Simulation summary

formula & system & functional & remark & energy of the transition state relative to the gas-phase reactant [eV] \\
\hline
surface step chd* → cyclo[CH$_{2}$CHCHCHCHCH]* + H* on the Rh(111) surface carrying 6.0 preadsorbed Cl per nm² & 1.01 nm² cell, chd: 1,3-cyclohexadiene & optB88-vdW//rev-vdW-DF2 & the same calculation in rev-vdW-DF2 missed its lab check on clean surfaces' barriers; the layer rearranges into a higher form than its reference, and a lower one may exist; any barrier to entering the layer is left out & -0.87 \\
the reaction SiH(CH3)3* → Si(CH3)3* + H* on Ir(111) precovered with 1.9 hfac per nm² & 1.61 nm² cell, hfac: hexafluoroacetylacetonate & r2SCAN+rVV10//rev-vdW-DF2 & the same calculation in rev-vdW-DF2 missed its lab check on clean surfaces' barriers; any barrier to entering the layer is left out; the top lies below the separated reactants or products & -1.18 \\